DFT results

| compound | space group | case | theory | result |
|---|---|---|---|---|
| Zn3Hg2Te5 | Cm, #8 | (010) face, t_film = 6.6 Å | HSE | mean distance to the nearest neighbour 2.650 Å; distance between the film's outermost nuclei 4.993 Å; shortest distance between two atoms 2.596 Å |
| AuV5 | Cmmm, #65 | (100) face, t_film = 6.5 Å | r²SCAN | mean distance to the nearest neighbour 2.498 Å; distance between the film's outermost nuclei 4.564 Å; shortest distance between two atoms 2.447 Å |
| Fe3Ga2 | - | (10-11) film, about 8 Å thick, with Ru for the outermost Fe | GGA-PBEsol | mean distance to the nearest neighbour 2.439 Å; height between the outermost atoms 7.697 Å; distance from a replaced site to the nearest atom of the rest of the film 2.445 Å |
| PdTe5 | P2/m, #10 | (100) face, t_film = 10.2 Å | r²SCAN | mean distance to the nearest neighbour 2.739 Å; distance between the film's outermost nuclei 8.361 Å; shortest distance between two atoms 2.651 Å |
| PtSnTiS6 | R3, #146 | two-dimensional structure, 4 ML | r2SCAN+D3(BJ) | mean distance to the nearest neighbour 2.410 Å; height between the outermost atoms 20.09 Å; mean spacing of the layers 5.772 Å |
| SrMg2AuGa | I4mm | (100) surface, 4.4 Å film | r²SCAN | mean distance to the nearest neighbour 2.690 Å; distance between the film's outermost nuclei 3.083 Å; shortest distance between two atoms 2.507 Å |
| La2RuFeSi4 | Amm2 | (010) surface, 4.2 Å film | GGA-PBEsol | mean distance to the nearest neighbour 2.399 Å; distance between the film's outermost nuclei 3.459 Å; shortest distance between two atoms 2.349 Å |
| SnZnSSe | P3m1 | sheet, 2 layers | r2SCAN+rVV10 | mean distance to the nearest neighbour 2.478 Å; height between the outermost atoms 12.85 Å; mean spacing of the layers 8.008 Å |